Computed values

Within optB88-vdW//rev-vdW-DF2, the reaction Al(CH3)3* + MoO2I2* → Al(CH3)3I* + MoO2I* on Mo(321) (remark: this method puts whole depositions too far uphill) is found to have an energy of reaction with all species adsorbed separately of 1.13 eV.
Within r2SCAN+rVV10, the reaction Hf(MeCp)2Me(OMe) → Hf(MeCp)2(OMe)* + Me* (Hf(MeCp)2Me(OMe) = methoxo(methyl)bis(methylcyclopentadienyl)hafnium) at a full inhibitor layer of 3-hexyne (bound by hexyne → C6H9* + ½ H2; 3.2 per nm²) on bare (0001) face of ruthenium (1.57 nm² surface unit cell) (remark: not checked against measurements; a product has no bond to the surface, and might desorb) is found to have an energy change of reaction from isolated reactants to adsorbed products of 0.25 eV.
Within rev-vdW-DF2//r2SCAN+rVV10, the reaction O-[C3H9Si]* + Mo(NMe2)4 → O-Mo(NMe2)3* + [C3H9Si]NMe2 (Mo(NMe2)4 = tetrakis(dimethylamido)molybdenum) at a full inhibitor layer of (dimethylamino)trimethylsilane (bound by SiMe3(NMe2) + H* → SiC3H9* + C2H7N; 2.8 per nm²), less one molecule per cell, on a-SiO2 (4.1 OH/nm²) (1.45 nm² surface unit cell) (remark: not checked against measurements; one patch of a glass that a learned potential made; the separated products may be too high; the slab has a lower form) is found to have a ΔE_rxn (separated reactants → separated products) of 0.42 eV.